Calculated properties

## BaCa6V4O17 (space group R-3m)
r²SCAN results
gap slope with pressure: 11.0 meV/GPa
calculated gap slope with log volume: -0.98 eV
calculated least direct gap slope with log volume: -0.97 eV
hydrostatic bulk modulus: 89.1 GPa

## alpha-TcCl3
r2SCAN+rVV10 results
gap slope with pressure: -67.2 meV/GPa
calculated gap slope with log volume: 0.78 eV
calculated least direct gap slope with log volume: 1.01 eV
log moment slope with log volume: -0.34
hydrostatic bulk modulus: 11.6 GPa

## Ca5Co3Si4O16 (space group P-1, No. 2)
r2SCAN+U results
gap slope with pressure: -3.8 meV/GPa
calculated gap slope with log volume: 0.42 eV
calculated least direct gap slope with log volume: 1.05 eV
log moment slope with log volume: -0.01
hydrostatic bulk modulus: 110 GPa

## MgTi2(PO4)3 (space group R-3c, No. 167)
r2SCAN+U results
gap slope with pressure: -0.7 meV/GPa
calculated gap slope with log volume: 0.09 eV
calculated least direct gap slope with log volume: 0.09 eV
log moment slope with log volume: 0.45
hydrostatic bulk modulus: 134 GPa

## BaS3O9 (space group P2_1, No. 4)
r²SCAN results
gap slope with pressure: 59.3 meV/GPa
calculated gap slope with log volume: -1.59 eV
calculated least direct gap slope with log volume: -1.64 eV
hydrostatic bulk modulus: 26.9 GPa

## Li6CuCl8 (space group I4/mmm)
r²SCAN results
gap slope with pressure: -40.4 meV/GPa
calculated gap slope with log volume: 1.24 eV
calculated least direct gap slope with log volume: 1.24 eV
log moment slope with log volume: 0.09
hydrostatic bulk modulus: 30.6 GPa

## RbCeTeSe (space group R3m)
r2SCAN+rVV10 results
gap slope with pressure: -14.2 meV/GPa
calculated gap slope with log volume: 0.46 eV
calculated least direct gap slope with log volume: 0.45 eV
log moment slope with log volume: 0.09
hydrostatic bulk modulus: 32.4 GPa

## CuP2Se (space group Pbca, No. 61)
r2SCAN+rVV10 results
gap slope with pressure: -31.3 meV/GPa
calculated gap slope with log volume: 1.35 eV
calculated least direct gap slope with log volume: 1.46 eV
hydrostatic bulk modulus: 43.2 GPa

## ordered Sn0.5Ge0.5Te (space group Pnma, No. 62)
r2SCAN+rVV10 results
gap slope with pressure: -257 meV/GPa
calculated gap slope with log volume: 4.84 eV
calculated least direct gap slope with log volume: 2.24 eV
hydrostatic bulk modulus: 18.8 GPa

## ordered CdSe0.8S0.2 (space group P3m1, No. 156)
r2SCAN+rVV10 results
gap slope with pressure: 31.9 meV/GPa
calculated gap slope with log volume: -1.77 eV
calculated least direct gap slope with log volume: -1.77 eV
hydrostatic bulk modulus: 55.4 GPa

## CsMgPO4·6H2O (space group P6_3mc, No. 186)
r2SCAN+rVV10 results
gap slope with pressure: 144 meV/GPa
calculated gap slope with log volume: -7.17 eV
calculated least direct gap slope with log volume: -7.16 eV
hydrostatic bulk modulus: 49.7 GPa

## Ta2FeNiSn2 (space group I-42d)
r²SCAN results
gap slope with pressure: 2.4 meV/GPa
calculated gap slope with log volume: -0.42 eV
calculated least direct gap slope with log volume: -0.47 eV
hydrostatic bulk modulus: 174 GPa

## AgZnPO4 (space group I-4, No. 82)
r²SCAN results
gap slope with pressure: -6.1 meV/GPa
calculated gap slope with log volume: 0.50 eV
calculated least direct gap slope with log volume: 0.08 eV
hydrostatic bulk modulus: 81.5 GPa

## C8H10KNO6S (space group P-1, No. 2)
r2SCAN+rVV10 results
gap slope with pressure: -68.8 meV/GPa
calculated gap slope with log volume: 1.27 eV
calculated least direct gap slope with log volume: 1.23 eV
hydrostatic bulk modulus: 18.4 GPa

## phenakite (Be2SiO4)
r²SCAN results
gap slope with pressure: 30.0 meV/GPa
calculated gap slope with log volume: -5.72 eV
calculated least direct gap slope with log volume: -5.66 eV
hydrostatic bulk modulus: 191 GPa
experiment: bulk modulus 212.8 GPa (phenacite, single crystal, 298 K, adiabatic)

## Sr2MgGe2O7 (space group P-42_1m, No. 113)
r²SCAN results
gap slope with pressure: 40.1 meV/GPa
calculated gap slope with log volume: -3.36 eV
calculated least direct gap slope with log volume: -2.85 eV
hydrostatic bulk modulus: 83.9 GPa

## GaRhF6 (space group R-3, No. 148)
r²SCAN results
gap slope with pressure: 58.6 meV/GPa
calculated gap slope with log volume: -2.96 eV
calculated least direct gap slope with log volume: -2.96 eV
hydrostatic bulk modulus: 50.5 GPa

## PdAuF5 (space group C2/c, No. 15)
r²SCAN results
gap slope with pressure: -40.2 meV/GPa
calculated gap slope with log volume: 1.14 eV
calculated least direct gap slope with log volume: 0.95 eV
log moment slope with log volume: 0.27
hydrostatic bulk modulus: 28.5 GPa

## C22H18CuN2O18Yb2 (space group P-1, No. 2)
r2SCAN+rVV10 results
gap slope with pressure: -34.2 meV/GPa
calculated gap slope with log volume: 0.67 eV
calculated least direct gap slope with log volume: 0.70 eV
hydrostatic bulk modulus: 19.7 GPa

## CuBr2 (space group C2/m, No. 12)
r2SCAN+rVV10 results
gap slope with pressure: -82.6 meV/GPa
calculated gap slope with log volume: 1.35 eV
calculated least direct gap slope with log volume: 0.84 eV
log moment slope with log volume: 0.18
hydrostatic bulk modulus: 16.3 GPa

## Na3AgO2 (space group Ibam, No. 72)
r²SCAN results
gap slope with pressure: 20.0 meV/GPa
calculated gap slope with log volume: -1.17 eV
calculated least direct gap slope with log volume: -1.12 eV
hydrostatic bulk modulus: 58.3 GPa

## BaCa3S4 (space group P63/mmc)
r2SCAN+rVV10 results
gap slope with pressure: -29.8 meV/GPa
calculated gap slope with log volume: 1.72 eV
calculated least direct gap slope with log volume: 1.06 eV
hydrostatic bulk modulus: 57.6 GPa

## Bi2NiMnO6 (space group R3, No. 146)
r2SCAN+U results
gap slope with pressure: 21.7 meV/GPa
calculated gap slope with log volume: -2.68 eV
calculated least direct gap slope with log volume: -2.80 eV
log moment slope with log volume: 0.24
hydrostatic bulk modulus: 123 GPa

## CH2HgN5 (space group P2_1/c, No. 14)
r2SCAN+rVV10 results
gap slope with pressure: 96.0 meV/GPa
calculated gap slope with log volume: -2.26 eV
hydrostatic bulk modulus: 23.5 GPa

## C8H8O4Zn (space group P-1, No. 2)
r2SCAN+rVV10 results
gap slope with pressure: -202 meV/GPa
calculated gap slope with log volume: 3.17 eV
calculated least direct gap slope with log volume: 3.17 eV
hydrostatic bulk modulus: 15.7 GPa

## BaMgSnTe3 (space group P2_1/m, No. 11)
r2SCAN+rVV10 results
gap slope with pressure: -167 meV/GPa
calculated gap slope with log volume: 2.97 eV
calculated least direct gap slope with log volume: 2.46 eV
hydrostatic bulk modulus: 17.7 GPa

## Hg3H2As2O8 (space group C2/c)
r2SCAN+rVV10 results
gap slope with pressure: -42.8 meV/GPa
calculated gap slope with log volume: 1.70 eV
calculated least direct gap slope with log volume: 1.05 eV
hydrostatic bulk modulus: 39.7 GPa

## K2CuVSe4 (space group Fddd, No. 70)
r2SCAN+rVV10 results
gap slope with pressure: -4.5 meV/GPa
calculated gap slope with log volume: 0.10 eV
calculated least direct gap slope with log volume: 0.04 eV
hydrostatic bulk modulus: 22.7 GPa

## KHgI3·H2O (space group Pna21)
r2SCAN+rVV10 results
gap slope with pressure: -88.1 meV/GPa
calculated gap slope with log volume: 1.13 eV
calculated least direct gap slope with log volume: 1.13 eV
hydrostatic bulk modulus: 12.9 GPa

## TcSO6F (space group P2_1/c, No. 14)
r2SCAN+rVV10 results
gap slope with pressure: -62.1 meV/GPa
calculated gap slope with log volume: 0.93 eV
calculated least direct gap slope with log volume: 0.87 eV
hydrostatic bulk modulus: 15.0 GPa

## Y3ScS6 (space group P2_1/m, No. 11)
r²SCAN results
gap slope with pressure: -33.2 meV/GPa
calculated gap slope with log volume: 2.66 eV
calculated least direct gap slope with log volume: 2.66 eV
hydrostatic bulk modulus: 80.1 GPa

## SrCa2VF8 (space group P2/m, No. 10)
r2SCAN+U results
gap slope with pressure: -3.8 meV/GPa
calculated gap slope with log volume: 0.31 eV
calculated least direct gap slope with log volume: 0.20 eV
log moment slope with log volume: 0.03
hydrostatic bulk modulus: 82.0 GPa